Calculated properties

rev-vdW-DF2 run on reaction Ru(Me-amd)2(CO)2* → Ru(Me-amd)2(CO)* + CO* on Ru(10-15) precovered with 5.9 O per nm², 1.69 nm² cell, Me-amd: N,N'-dimethylacetamidinate (remark: this method missed its lab check on clean surfaces' barriers; the layer rearranges into a higher form than its reference, and a lower one may exist; the search may have missed a lower arrangement of the layer; only an estimate, as no saddle converged; it binds differently on the clean surface) finished: transition-state destabilization relative to the clean surface, both energies referenced to the gas (positive = less stable) = 1.96 eV
optB88-vdW//rev-vdW-DF2 run on the reaction MoCp(CO)2(NO)* → Mo(cyclo[CCHCHCHCH])(CO)2(NO)* + H* on Mo(110) precovered with 9.1 CO per nm², 1.75 nm² cell (remark: the same calculation in rev-vdW-DF2 missed its lab check on clean surfaces' barriers; the barrier may be too high, as the path starts above the reactants' lowest state; the layer rearranges into a higher form than its reference, and a lower one may exist) finished: transition-state destabilization relative to the clean surface, both energies referenced to the gas (positive = less stable) = 1.90 eV
r2SCAN+rVV10//rev-vdW-DF2 run on the reaction H2* → 2 H* on Ir(211) precovered with 2.2 (EtCp) per nm², 1.82 nm² cell (remark: the same calculation in rev-vdW-DF2 missed its lab check on clean surfaces' barriers; the saddle is mainly another motion than the bond's breaking; the clean surface's cell may differ in width; the clean surface's value is doubtful; the top lies below the separated reactants or products) finished: transition-state destabilization relative to the clean surface, both energies referenced to the gas (positive = less stable) = -0.03 eV
RPBE//rev-vdW-DF2 run on the reaction Rh(EtCp)(cod)* → Rh(cyclo[CH2CH2CHCHCH2CHCHCH])(EtCp)* + H* on Rh(111) precovered with 10.2 H per nm², 1.57 nm² cell, cod: 1,5-cyclooctadiene finished: transition-state destabilization relative to the clean surface, both energies referenced to the gas (positive = less stable) = 0.12 eV
optB88-vdW//rev-vdW-DF2 run on reaction TiCpCl3* + Si* → TiCpCl2* + SiCl* on Si-terminated C54-TiSi2(111) precovered with 8.8 Si per nm², surface cell area 1.82 nm² (remark: the same calculation in rev-vdW-DF2 missed its lab check on clean surfaces' barriers; the saddle has no imaginary mode on a rigid slab; the surface itself rearranges; the search may have missed a lower arrangement of the layer; the clean surface's cell may differ in width; the clean surface's value is doubtful) finished: transition-state destabilization relative to the clean surface, both energies referenced to the gas (positive = less stable) = 0.35 eV